DFT results

At the OFR2 level, Nb3Mo3AlSn (R3) shows a volume of 16.6 A^3/atom.
According to HSE12, SrMgGa3 (I-4m2) has a C33 of 111.5 GPa, a C44 of 48.07 GPa, a Poisson's ratio (Voigt–Reuss–Hill average) of 0.180, a polycrystalline P-wave velocity of 4.672 km s⁻¹, a v_t (polycrystal) of 2.919 km s⁻¹ and a θ_D from the mean sound velocity of 340.6 K.
According to DFT (LDA), La₂TeSeHF (Imm2, No. 44) (remark: doubtful: it includes the strain energy of another functional's geometry) has a mixing energy relative to La₂TeSeH₂ and La₂TeSeF₂ in the P-6m2 structure of 6.122 meV/atom.
According to DFT-r2SCAN, Cd₃SnSe₄ (Pm-3m, No. 221) has a B_0 of 66 GPa.
According to DFT-PBEsol, Sr₃Ca₃GeO₈ (C2/m, No. 12) has a static k value of 17.2.
At the DFT-PBEsol level, LiAgTa₂Se₆ (R3, No. 146) shows a B_0 of 61 GPa.
According to r²SCAN+rVV10, ordered Ge₀.₈Sn₀.₁Si₀.₁ (Cm, No. 8) (remark: doubtful: it includes the strain energy of another functional's geometry) has a mixing energy relative to Ge₄Si and Ge₄Sn in the C2/m structure of 8.102 meV/atom.
According to PET-MAD-S 1.6 (machine-learned potential), La2Zn3Ge (Pmm2) has a volume of 23.2 A^3/atom.
According to DFT-HSE06, wolframite InNbO₄ ([100]–[010] shear strain: +4.5%) has a frequency of the lowest Γ-point optical mode (negative values denote imaginary frequencies) of 114.5 cm^-1.
According to N12, NbNi₂Si₂ (I4/mmm, No. 139) (remark: without LO-TO splitting) has a highest phonon wavenumber at q = 0 (without LO–TO splitting) of 543 cm^-1.
At the DFT (LDA) level, RhGe₂ (I4/mcm, No. 140) shows a formation energy per atom of -0.37 eV/atom.
According to TASK, In₂AlN₂Sb (P3m1, No. 156) (remark: doubtful) has an electronic density of states near the Fermi level (within about 0.4 eV) of 0.120 states/eV per atom.